Simulation summary

Q: What does rVV10 give for CoAsO4 (C2/m)?
A: The formation energy is -1.2 eV per atom.

Q: What does r2SCAN+rVV10 give for Pb7S2Se2Te3 (R-3m) (remark: doubtful: it includes the strain energy of another functional's geometry)?
A: The formation energy is -0.6 eV per atom.

Task: estimate the r2SCAN+SOC result for Hf2ZrN (Cmmm).
Answer: formation energy -1.0 eV per atom

Q: What does SevenNet-0 (machine-learned potential) give for MnFePt4Ni4 (P2/m) (remark: not the ground state)?
A: The formation energy is 0.1 eV per atom.

Task: estimate the BEEF-vdW result for Hf4Sn2Bi3Sb3 (Fmm2).
Answer: formation energy -0.1 eV per atom

Q: What does HSE06 give for LaIr3Pt2 (P6/mmm)?
A: The formation energy is -0.6 eV per atom.

Q: What does LDA give for In3AlAs3P (R3m)?
A: The formation energy is -0.3 eV per atom.

Q: What does PET-OMAD-S (machine-learned potential) give for Cu2SiSeS3 (P1)?
A: The formation energy is -0.3 eV per atom.

Task: estimate the SevenNet-0 (machine-learned potential) result for HfTa2C3 (Immm).
Answer: formation energy -0.8 eV per atom

Q: What does PET-OMAD-S (machine-learned potential) give for ScHfSnN (P-3m1)?
A: The formation energy is -1.3 eV per atom.

Q: What does RPA@r2SCAN give for A15 V3Sb?
A: The formation energy is -0.3 eV per atom.

Task: estimate the PBEsol+D3(BJ) result for HgMg3S3Se (R3m).
Answer: formation energy -1.1 eV per atom

Q: What does PET-OMAD-S (machine-learned potential) give for La2CuAuZn4Sn2 (Amm2)?
A: The formation energy is -0.5 eV per atom.

Q: What does TM give for La2MgCd (P4/mmm)?
A: The formation energy is -0.2 eV per atom.

Q: What does OFR2 give for AuLiCu2 (P4/mmm)?
A: The formation energy is -0.2 eV per atom.

Task: estimate the optB86b-vdW result for PdSb2 (Pnnm).
Answer: formation energy -0.3 eV per atom